First-principles data

## amorphous In-Ga oxide (In:Ga = 3:1), O atom (neighbours In at 2.07 Å (which has 6 O), In at 2.10 Å (6 O), In at 2.10 Å (5 O); 2.62 Å from the defect) at interstitial H (charge -1; as H on metal; nearest metals In at 1.8 Å, In at 2.1 Å, In at 3.1 Å, In at 3.5 Å and In at 3.7 Å)
HSE06 on r²SCAN geometries results
remark: such values missed their lab check; a learned potential made the glass; usually not the lowest form at this charge
¹⁷O quadrupolar coupling constant C_Q: 5.98 MHz
quadrupole asymmetry parameter η: 0.24

## wurtzite Al0.75Sc0.25N with Ca on 8.33% of the cation sites and Zr on 8.33% of the cation sites, stress-free, one quasi-random Al28Sc12Zr4Ca4N48 cell
LDA results
remark: the same calculation in r2SCAN+rVV10 missed its lab check
kt²: 28.9 %